{"compound": "a-In–Ga–Zn–O with cation ratio In:Ga:Zn = 3:2:1", "system": "O atom (of a hydroxyl; neighbours Ga at 1.96 Å (which has 4 O), Zn at 2.07 Å (4 O), Ga at 2.09 Å (4 O); H at 0.980 Å; 0.98 Å from the defect) at interstitial H (charge -1; as a hydroxyl; nearest metals Ga at 2.3 Å, Ga at 2.6 Å, Zn at 2.6 Å, Ga at 2.7 Å and In at 2.9 Å)", "method": "r²SCAN", "remark": "not checked against measurements; a learned potential made the glass; it may ionize in a larger cell; metals trap two of the electrons, and in HSE06 such forms are almost never as stable as charge +1; without the cell's charged background, about 0.2 eV higher per unit of positive charge; with the core hole its sign may differ", "O 1s BE shift (initial state only) vs. mean O BE of the defect-free film [eV]": 1.64, "defect-induced initial-state shift in the O 1s binding energy of the same atom [eV]": 1.50}
{"compound": "a-In–Ga–Zn–O with cation ratio In:Ga:Zn = 1:2:1", "system": "O atom (bonded to 2 In and 2 Ga; 2.92 Å from the defect) at an O vacancy with one H 2.4 Å away (charge -1; as H on metal; the missing O was bonded to 3 Ga; the metals nearest to the vacant site are Ga at 1.4 Å, Zn at 2.0 Å, Ga at 2.3 Å, Zn at 3.0 Å and Ga at 3.2 Å)", "method": "r²SCAN", "remark": "such values missed their lab check; a learned potential made the glass; metals trap two of the electrons, and in HSE06 such forms are almost never as stable as charge +1", "NQCC C_Q for ¹⁷O [MHz]": 2.30, "EFG asymmetry parameter η": 0.52}
{"compound": "the reaction MoHCp(CO)3* → MoH(CO)3* + (Cp)* on Mo(110) precovered with 11.4 O per nm²", "system": "1.75 nm² cell", "method": "harmonic transition-state theory on rev-vdW-DF2", "remark": "this method missed its lab check on clean surfaces' barriers; a bond is so stretched that an adsorbate may be little more than its pieces; it may split as it lands; the layer has a lower arrangement that the search missed; the barrier may be far too high, as the path may not begin at the reactant's lowest pose; the layer rearranges into a higher form than its reference, and a lower one may exist; DFT didn't follow the whole path; may be too fast, as any rise to the separated fragments isn't counted", "log10(k1/s⁻¹), forward step, T = 200 °C": -31.1, "log10(k1/s⁻¹), forward step, T = 300 °C": -23.3, "log10(k1/s⁻¹), forward step, T = 400 °C": -17.8}
{"compound": "sinoite (Si2N2O)", "system": "pair made of phosphorus at the silicon position and phosphorus at the silicon position, energetically preferred configuration in each charge state", "method": "DD-r²SCAN", "remark": "the pair may not be bound; not checked against measurements", "relaxation volume in charge state +2 with the Fermi level at the valence band maximum [Å^3]": -15.5, "relaxation volume in charge state +2 with the Fermi level at the conduction band minimum [Å^3]": 4.7, "∂E^f/∂ε_biax, (001) plane, tensile ε > 0, q = +2, EF = VBM [meV/%]": 261, "strain derivative of the defect formation energy under uniaxial tension along [100], charge state +2, Fermi level at the VBM [meV/%]": 124}
{"compound": "hafnon (HfSiO4)", "system": "pair made of yttrium at the hafnium position and phosphorus at the silicon position, charge +1, spin 1/2, about Cs symmetry, nucleus: P with 4 O at 1.53 to 1.54 Å, part of the defect, 5.28 Å from the atom with the most spin", "method": "PBEsol on HSE06 geometries", "remark": "the isotropic part lacks core polarization; in a test radical the isotropic part was over 25% off the all-electron value", "isotropic component of the phosphorus-31 hyperfine tensor [MHz]": -0.25, "axial hyperfine parameter b of phosphorus-31 (with A∥ = a + 2b) [MHz]": 0.09}
{"compound": "a-In–Ga–Zn–O with cation ratio In:Ga:Zn = 2:1:1", "system": "Ga atom (bonded to 4 O; to 5 O without the defect; 2.37 Å from the defect) at an O vacancy (charge +2; the missing O was bonded to 3 In and 1 Ga; nearest metals In at 2.2 Å, In at 2.3 Å, Ga at 2.4 Å, In at 2.5 Å and In at 3.3 Å)", "method": "LAK on r²SCAN geometries", "remark": "such values missed their lab check; a learned potential made the glass; the sign means little, as η is near 1", "⁷¹Ga C_Q [MHz]": -14.4}
{"compound": "Ru", "space_group": "P63/mmc", "system": "C-S pair (interstitial C and S on Ru's site), 96-site supercell, 3.68 Å apart, sharing no host neighbours, C beside 6 Ru", "method": "r²SCAN", "remark": "not checked against measurements; the interaction reaches far, so further shells and periodic images may matter", "binding energy (positive for attraction) [eV]": 0.224}
{"compound": "β-Ga2O3", "space_group": "No. 12", "system": "pair made of titanium at the gallium position and silicon at the gallium position, charge +1, at a 4-fold site of Ga and a 6-fold site of Ga, Cs symmetry, atom: the defect's Si, with 4 O as neighbours", "method": "r²SCAN", "Einstein frequency along the stiffest axis (all other atoms fixed) [cm^-1]": 657, "middle principal Einstein frequency of the atom with the rest of the lattice held fixed [cm^-1]": 638, "single-atom vibrational frequency in the softest direction with all other atoms frozen [cm^-1]": 604}